DFT results

galena (PbS) (Fm-3m), I substituting for S, 1 in 16 by WC (remark: doubtful: it includes the strain energy of another functional's geometry) => energy of substitution 0.79 eV